First-principles data

Formula, Space group, Functional, Magnetization M [Bohr magnetons per atom]
tetragonal LaFe₂As₂, I4/mmm, r2SCAN meta-GGA, 0.0